intermetallic RuPtAl$_2$ in No. 47, P4/mmm ordering, 33% unlike pairs; RPA@r2SCAN; energy per atom referenced to the P4/mmm-ordered phase with 67% unlike pairs 34.01 meV per atom
MnFeGe$_2$ (manganese iron germanide) in No. 65; BEEF-vdW (remark: doubtful: it includes the strain energy of another functional's geometry); energy per atom referenced to the P4/mmm-ordered phase with 67% unlike pairs 3.107 meV per atom
intermetallic Co$_2$AlSn in No. 123, P4/mmm ordering, 33% unlike pairs; RPA@PBEsol (remark: doubtful: it includes the strain energy of another functional's geometry); energy per atom referenced to the P4/mmm-ordered phase with 67% unlike pairs 0.389 meV per atom